Calculated properties

* Li$_{4}$NiSi$_{2}$O$_{7}$ [P1, No. 1]: r2SCAN+U theoretical least direct gap 3.55 eV